Calculated properties

PuCaNa2Cl8 (P2/m) was studied in r2SCAN+U, where its volume equals 28.3 Å³ per atom.